Calculated properties

SCAN gives Ge substituting for Si in CrSiTe3 (R-3) (1 in 6) (remark: doubtful: it includes the strain energy of another functional's geometry) a substitution energy of 0.13 eV. r2SCAN meta-GGA gives P substituting for As in ScAsTe (No. 129) (site fraction 1/8) a lattice constant a of 3.887 Å, a lattice constant c of 8.835 Å, a mean distance from the doped site to its 8 nearest neighbours of 2.793 Å and a change in volume per atom of -0.519 %. r2SCAN meta-GGA gives the (11-20) surface of CsScCdBr6 (P312) (7.0 Å film) an ionization potential of 7.32 eV. MS1 predicts that neutral antisite Ta on the W sublattice in Ta2WSi2 (No. 127) (relative to the pure elements, supercell of 30 atoms) (remark: doubtful: it includes the strain energy of another functional's geometry) has a formation energy of -0.68 eV. r2SCAN meta-GGA gives a (100) slab of VMn2Al5 (No. 139) (3.8 Å thick) a density of states within about 0.2 eV of the Fermi level of 0.714 states/eV per atom, a spin polarisation near the Fermi level of -42.50 % and a largest spin moment on one atom of 3.424 μB. DFT (PBEsol) gives AgFeRh4Al2 (P4/mmm) a lattice constant a of 4.205 Å, a lattice constant c of 6.184 Å, a density of 9.555 g/cm³, a mean distance to the nearest neighbour of 2.583 Å and a mean distance from Al to its 8 nearest neighbours of 2.611 Å. HSE06 hybrid DFT gives SrCa3Ag4 (P4/mmm) (remark: doubtful: it includes the strain energy of another functional's geometry) a formation energy of -0.24 eV per atom. r2SCAN meta-GGA gives CsNa2TaSe3S (Cm) a formation energy of -1.30 eV per atom.